First-principles data

Within HSE, HfZr2N (space group Immm) is found to have a density of states within about 0.2 eV of the Fermi level of 0.373 states/eV per atom and a mean Fermi velocity of 4.878 10⁵ m/s.